## alpha-quartz SiO2 [P3221], defect pair of O-site S and a Li interstitial, net spin 1 μB at charge 0 and 0 μB at charge -1
HISS results
remark: one charge is never the lowest (negative U); this method missed its lab check
(0/−1) thermodynamic transition level above the valence band edge: 6.31 eV
(0/−1) thermodynamic transition level below the conduction band edge: 2.66 eV

## C [Fd-3m], Si on C's site next to a vacancy of C, net spin 1 μB at charge -1 and 0 μB at charge -2
DD-r²SCAN results
(−1/−2) thermodynamic transition level above the valence band edge: 2.36 eV
(−1/−2) thermodynamic transition level below the conduction band edge: 3.22 eV

## cubic Y2O3, Y-site Si, on the Y site with 6 O neighbours at a mean 2.28 Å, net spin 0 μB at charge -1 and 1 μB at charge -2, in a metastable form at charge -2
DD-r²SCAN results
remark: it has rearranged away from the named sites; the host itself traps this carrier about as well
(−1/−2) thermodynamic transition level above the valence band edge: 6.34 eV
(−1/−2) thermodynamic transition level below the conduction band edge: 0.47 eV

## monoclinic As2Se3, As-site Au, on the 4e site with 3 Se neighbours at a mean 2.43 Å
G0W0@r²SCAN + r²SCAN+rVV10 relaxation energies results
remark: spin-orbit coupling matters here, and is left out; less sure for a partly filled d or f shell; a lower state may be missing; not converged with the cell's size; not checked against measurements
(0/−1) thermodynamic transition level above the valence band edge: 0.85 eV

## cubic Zn3MgSe4 [P-43m], Mg-site Rh, an ordered alloy
HSE06 hybrid DFT results
remark: less sure for a partly filled d or f shell; a charge may not be stable; the host's gap may be too narrow
(+2/+1) thermodynamic transition level above the valence band edge: 0.07 eV
(+2/+1) thermodynamic transition level below the conduction band edge: 2.57 eV

## cubic Sc2O3 [Ia-3], interstitial Mo
HSE06 hybrid DFT results
remark: a lower state may be missing; less sure for a partly filled d or f shell; a charge may not be stable; the host's gap may be too narrow; this method missed its lab check
(+3/+2) thermodynamic transition level above the valence band edge: 2.91 eV
(+3/+2) thermodynamic transition level below the conduction band edge: 2.80 eV
(+2/+1) thermodynamic transition level above the valence band edge: 3.06 eV
(+2/+1) thermodynamic transition level below the conduction band edge: 2.65 eV

## monoclinic HfO2 [P21/c], Lu on Hf's site next to Lu on Hf's site, net spin 1 μB at charge -1 and 0 μB at charge -2, in a metastable form at charge -2
DD-r²SCAN results
remark: one charge is never the lowest (negative U); the pair isn't bound at some charges
(−1/−2) thermodynamic transition level above the valence band edge: 1.43 eV
(−1/−2) thermodynamic transition level below the conduction band edge: 5.15 eV

## CaF2 [Fm-3m], C on F's site
G0W0@r²SCAN + r²SCAN relaxation energies results
remark: an unsure finite-size correction; the host's gap may be too narrow; a doubtful quasiparticle; not converged with the cell's size; not checked against measurements
(+3/+2) thermodynamic transition level above the valence band edge: 4.96 eV